Simulation summary

Within r²SCAN, Na5Ca2N (R-3m) is found to have an atomic volume of 31.5 A^3/atom. Within r²SCAN+rVV10, NaTlGa2Te3 (C2/m) is found to have an atomic volume of 31.1 A^3/atom. Within r²SCAN+rVV10, Sn2TeI2 (R-3m) is found to have an atomic volume of 37.1 A^3/atom. Cd4ZnSe5 (R3m) was studied in r²SCAN+rVV10, where its atomic volume equals 27.2 A^3/atom.